compound & symmetry & case & theory & remark & result \\
\hline
alpha-quartz SiO$_2$ & P3$_2$21, No. 154 & Al$_{\mathrm{Si}}$, charge +1, spin 1, about C2 symmetry, nucleus: O with 2 Si at 1.59 to 1.63 Å, 2.54 Å from the atom with the most spin, mean of 2 alike & r²SCAN on HSE06 geometries & HSE06, which gave the structure, may spread the hole too far; in a test radical the isotropic part was over 25% off the all-electron value & isotropic hyperfine interaction with the oxygen-17 nucleus -6.62 MHz; axial component of the ¹⁷O hyperfine tensor, (A∥ − A$_{iso}$)/2 -7.34 MHz \\
monoclinic HfO$_2$ & - & Ru$_{\mathrm{Hf}}$, charge -3, spin 1/2, about C1 symmetry, nucleus: O with 3 Hf at 2.04 to 2.20 Å and 1 Ru at 2.06 Å, 2.06 Å from the atom with the most spin & HSE06 & this charge is never the stable one & isotropic hyperfine interaction with the oxygen-17 nucleus 1.70 MHz; axial component of the ¹⁷O hyperfine tensor, (A∥ − A$_{iso}$)/2 -0.57 MHz; nuclear quadrupole coupling constant of ¹⁷O -1.49 MHz; quadrupolar asymmetry parameter η$_Q$ 0.23; net unpaired spin inside the atomic Voronoi polyhedron 0.004 electrons; atomic p spin population ρ$_p$ (PAW sphere) -0.003 electrons \\